Simulation summary

We ran r2SCAN on a (001)-oriented surface of Ac5SnTe4 (I4/m) (remark: on (001), next to Ac) and found that its r2SCAN dissociative adsorption energy of H2O (adjacent fragments) is -1.47 eV.